1. VNbN2 (P3m1), 3 GPa: DFT (r2SCAN) DOS near EF (about ±0.2 eV) 0.473 states/eV per atom, avg. Fermi velocity vF 2.827 10⁵ m/s
2. Co2AgAu (P-6m2), uniaxial [1-100] strain of +0.75%: DFT (r2SCAN) DOS near EF (about ±0.2 eV) 0.633 states/eV per atom, spin polarization around the Fermi energy -56.08 %, maximum site-projected spin moment 2.050 μ_B
3. CdGa2PbO6 (P-3m1), at the lattice parameters of CdGa2SnO6: vdW-DF-cx DOS near EF (about ±0.2 eV) 0.184 states/eV per atom
4. Co3Cu3Sb2 (P4mm): DFT-PBEsol DOS near EF (about ±0.2 eV) 0.866 states/eV per atom, spin polarization around the Fermi energy -11.59 %, maximum site-projected spin moment 0.917 μ_B
5. CaCu2Si2 (I4/mmm), 8 GPa: DFT-PBEsol DOS near EF (about ±0.2 eV) 0.293 states/eV per atom
6. CrCoSeTe, ultrathin sheet: DFT (LDA) DOS near EF (about ±0.2 eV) 0.601 states/eV per atom, spin polarization around the Fermi energy 22.49 %, maximum site-projected spin moment 1.821 μ_B
7. In3AlP3As (Amm2), 1 GPa: DFT (r2SCAN) DOS near EF (about ±0.2 eV) 0.475 states/eV per atom
8. Heusler TmCu2In: DFT-PBE DOS near EF (about ±0.2 eV) 3.345 states/eV per atom, avg. Fermi velocity vF 0.941 10⁵ m/s, spin polarization around the Fermi energy -85.44 %, maximum site-projected spin moment 1.409 μ_B
9. SnCuO2, ultrathin sheet: DFT-PBE (remark: doubtful) DOS near EF (about ±0.2 eV) 0.276 states/eV per atom
10. SnSi3C2Ge2 (Cmm2): DFT-PBE DOS near EF (about ±0.2 eV) 0.225 states/eV per atom
11. ZrHf2TiSi4 (Pmm2), on the lattice of ZrNb2TiSi4: DFT-PBE (remark: doubtful: the k-mesh, or the interpolation on it, may be too coarse) DOS near EF (about ±0.2 eV) 0.432 states/eV per atom
12. LaPd2As2 (I4/mmm): DFT-PBE DOS near EF (about ±0.2 eV) 0.338 states/eV per atom, direction-averaged ωp 4.046 eV, bare in-plane plasma frequency ωp,ab 3.675 eV, intraband plasma frequency ωp (E ∥ c) 4.701 eV, mean ρ0 × λ over crystal directions 18.36 10⁻¹⁶ Ω m², ρ0λ within the basal plane 22.46 10⁻¹⁶ Ω m²
13. TaNbN2 (P-3m1), +2.4% biaxial strain in the (0001) plane: DFT-PBEsol DOS near EF (about ±0.2 eV) 0.246 states/eV per atom
14. Ag2AuSn (P3m1), at the lattice parameters of Ag2CuSn: DFT-PBEsol (remark: doubtful) DOS near EF (about ±0.2 eV) 0.291 states/eV per atom
15. GeSb2Te4 (R-3m), +2.4% biaxial strain in the (0001) plane: DFT-PBE DOS near EF (about ±0.2 eV) 0.426 states/eV per atom
16. YNbCoAu (Amm2): DFT (LDA) DOS near EF (about ±0.2 eV) 0.534 states/eV per atom, avg. Fermi velocity vF 3.428 10⁵ m/s
17. CdPbAsCl (P3m1): RPBE DOS near EF (about ±0.2 eV) 0.232 states/eV per atom
18. Ti5C2N3 (R-3m), under biaxial strain of -3% in the (0001) plane: MS2 DOS near EF (about ±0.2 eV) 0.300 states/eV per atom, energy difference ΔE with respect to the unstrained lattice 36.99 meV atom⁻¹, average in-plane normal stress (+ tensile, − compressive) -20.21 GPa
19. AuIn2 (R3m), uniaxial [0001] strain of +1.5%: PW91 DOS near EF (about ±0.2 eV) 0.438 states/eV per atom, avg. Fermi velocity vF 10.49 10⁵ m/s
20. AuInSn2 (P4mm), +1% biaxial strain in the (001) plane: DFT-PBEsol (remark: doubtful: the k-mesh, or the interpolation on it, may be too coarse) DOS near EF (about ±0.2 eV) 0.436 states/eV per atom, avg. Fermi velocity vF 8.202 10⁵ m/s
21. PtNiSi (F-43m), under biaxial strain of +3% in the (110) plane: vdW-DF2 DOS near EF (about ±0.2 eV) 0.451 states/eV per atom, avg. Fermi velocity vF 6.274 10⁵ m/s
22. Ti2TaNbRu4 (P4/mmm), -2% uniaxial strain along [110]: DFT-PBE DOS near EF (about ±0.2 eV) 0.883 states/eV per atom, energy difference ΔE with respect to the unstrained lattice 4.066 meV atom⁻¹, longitudinal stress in uniaxial tension (+) or compression (−) -4.239 GPa
23. Fe2CoPd (Pmmm): DFT (r2SCAN) DOS near EF (about ±0.2 eV) 0.775 states/eV per atom, avg. Fermi velocity vF 3.565 10⁵ m/s, spin polarization around the Fermi energy -69.41 %, maximum site-projected spin moment 3.046 μ_B
24. AgGaOSe (R3m): DFT-PBE DOS near EF (about ±0.2 eV) 0.238 states/eV per atom, avg. Fermi velocity vF 4.255 10⁵ m/s